Calculated properties

DFT (r2SCAN) gives Ta₂Ti₃C₂N₃ (space group P3m1, no. 156) a ΔH_f of -1.0 eV/atom.
TM predicts that Ti₃VC₂P₂ (space group P6̄m2, no. 187) (P6̄m2 configuration, 15% heteroatomic pairs) (remark: doubtful: it includes the strain energy of another functional's geometry) has a ΔH_f of -1.0 eV/atom.
optPBE-vdW predicts that GdCoAl₂ (space group Cmmm, no. 65) (remark: doubtful: it includes the strain energy of another functional's geometry) has a ΔH_f of -0.5 eV/atom.
DFT (PBEsol) gives Zr₂CdAl (space group P4/mmm, no. 123) a ΔH_f of -0.3 eV/atom.
hybrid DFT (HSE06) gives V2Mn3CoSn2 (space group R3m) a ΔH_f of 0.5 eV/atom.
rVV10 predicts that C₅FeO₅ (space group C2/c, no. 15) has a ΔH_f of -0.8 eV/atom.
Experiment gives XeF2 (I4/mmm) a formation enthalpy of -164 kJ/mol (solid, 298 K). SG4 predicts that xenon(II) fluoride (XeF₂) (space group I4/mmm, no. 139) (remark: doubtful: it includes the strain energy of another functional's geometry) has a ΔH_f of -0.6 eV/atom.
hybrid DFT (HSE06) predicts that SrRuS₃ (space group Pnma, no. 62) (remark: doubtful) has a ΔH_f of -0.9 eV/atom.
PET-OMat-S (machine-learned potential) gives Sr₂Ir₄InGe₃ (space group P4̄m2, no. 115) a ΔH_f of -0.5 eV/atom.
TM predicts that MgCu₂HfTe₄ (space group I4̄2m, no. 121) has a ΔH_f of -0.3 eV/atom.
SevenNet-0 (machine-learned potential) predicts that Fe2CoPdNi4 (space group P4/mmm) has a ΔH_f of 0.0 eV/atom.
mBEEF gives Cd4HgS4Te (space group Cm) (remark: doubtful: it includes the strain energy of another functional's geometry) a ΔH_f of -0.6 eV/atom.